Calculated properties

## a free-standing (010) film of 6 cation layers cut from monoclinic (P21/c) ZrO2, with 1 × (O replaced by 2 F) on each face per 27 Å² cell
one-shot HSE06 on r2SCAN+rVV10 orbitals and geometries results
remark: not checked against measurements; the k-mesh can miss a band edge
ionisation energy (mean of both faces): 9.08 eV
electron affinity (mean of both faces): 3.51 eV
calculated band gap (counting any surface states): 5.57 eV

## a free-standing (0001) film of 4 cation layers cut from wurtzite (P63mc) AlN, 2×2 cell, with 3 × (OH⁻ added on the positive face and H⁺ added on the negative face) per 33 Å² cell
HSE06 on r2SCAN+rVV10 geometries results
remark: not checked against measurements; sensitive to the arrangement of H; the k-mesh can miss a band edge
ionisation energy (polarization's positive face): 5.36 eV
ionisation energy (polarization's negative face): 4.15 eV
electron affinity (polarization's positive face): 2.02 eV
electron affinity (polarization's negative face): 0.80 eV
calculated band gap (counting any surface states): 3.35 eV

## unsupported 6-cation-layer HfO2 (010) slab cleaved from the antipolar Pbca phase, Miller indices referred to a 10.0 × 5.2 × 5.0 Å cell, under -1.5% biaxial strain, clean surfaces
one-shot HSE06 on r2SCAN+rVV10 orbitals and geometries results
remark: not checked against measurements; the k-mesh can miss a band edge
ionisation energy (mean of both faces): 8.48 eV
electron affinity (mean of both faces): 3.18 eV
calculated band gap (counting any surface states): 5.31 eV

## free-standing (111) slab of polar orthorhombic (Pca21) Hf0.5Zr0.5O2 with 2 cation layers, c as the polar axis, Hf and Zr alternating plane by plane, 45 Å² slab cell with 1 × (F replacing O on its negative face plus F⁻ added on its positive face)
HSE06 on r2SCAN+rVV10 geometries results
remark: not checked against measurements; the k-mesh can miss a band edge
ionisation energy (polarization's positive face): 8.31 eV
ionisation energy (polarization's negative face): 7.73 eV
electron affinity (polarization's positive face): 2.96 eV
electron affinity (polarization's negative face): 2.38 eV
calculated band gap (counting any surface states): 5.35 eV

## free-standing (001) slab of polar orthorhombic (Pca21) Hf0.5Zr0.5O2 with 6 cation layers, polar axis c, Hf and Zr in alternate planes, 1×2 cell, with 2 × (OH⁻ added on the positive face and H⁺ added on the negative face), doped with 2 Y for Hf and 1 O vacancy per 53 Å² cell, dopants in the outermost cation layer at the polarization's positive face
one-shot HSE06 on r2SCAN+rVV10 orbitals and geometries results
remark: not checked against measurements; includes a lasting rearrangement of the host; sensitive to the arrangement of H; the k-mesh can miss a band edge
ionisation energy (polarization's positive face): 7.38 eV
ionisation energy (polarization's negative face): 6.30 eV
electron affinity (polarization's positive face): 2.41 eV
electron affinity (polarization's negative face): 1.32 eV
calculated band gap (counting any surface states): 4.98 eV

## a free-standing (001) film of 6 cation layers cut from brookite (Pbca) TiO2, indexed on a 9.2 × 5.4 × 5.1 Å cell, with 2 NH3 taken up on each face per 50 Å² cell
r2SCAN+rVV10 results
remark: not checked against measurements; sensitive to the arrangement of H; the k-mesh can miss a band edge
ionisation energy (mean of both faces): 6.20 eV
electron affinity (mean of both faces): 3.42 eV
calculated band gap (counting any surface states): 2.77 eV

## free-standing (110) film of 8 cation layers cut from zinc blende (F-43m) GaN, 4.5 x 4.5 x 4.5 Å reference cell for hkl, uncovered surfaces
r2SCAN+rVV10 results
remark: not checked against measurements; the k-mesh can miss a band edge
ionisation energy (mean of both faces): 6.01 eV
electron affinity (mean of both faces): 4.09 eV
calculated band gap (counting any surface states): 1.93 eV

## free-standing (100) slab of polar orthorhombic (Pca21) Hf0.5Zr0.5O2 with 6 cation layers, polar axis c, Hf and Zr in alternate planes, 1×2 cell, bare, doped with 1 La for Hf and 1 interstitial H per 51 Å² cell, dopants in the second cation layer at the face with the lower vacuum level before doping
one-shot HSE06 on r2SCAN+rVV10 orbitals and geometries results
remark: not checked against measurements; includes a move of the H to the surface; the k-mesh can miss a band edge
ionisation energy (face with the higher vacuum level before doping): 8.36 eV
ionisation energy (face with the lower vacuum level before doping): 7.43 eV
electron affinity (face with the higher vacuum level before doping): 3.24 eV
electron affinity (face with the lower vacuum level before doping): 2.31 eV
calculated band gap (counting any surface states): 5.11 eV

## (110) slab in vacuum with 4 cation layers cleaved from bulk α-PbO2-type GeO2 (space group Pbcn), 4.3 x 5.3 x 4.8 Å reference cell for hkl, uncovered surfaces
one-shot HSE06 on r2SCAN+rVV10 orbitals and geometries results
remark: this method missed its lab check; the k-mesh can miss a band edge
ionisation energy (from the bulk band edge, mean of both faces): 9.14 eV